Computed values

PBE+U predicts that Na4CoP2O8 in P-1 has a cell volume per atom of 12.4 Å^3/atom.
PBE predicts that Sm8FeCd3 in P63mc, No. 186 has a cell volume per atom of 28.6 Å^3/atom.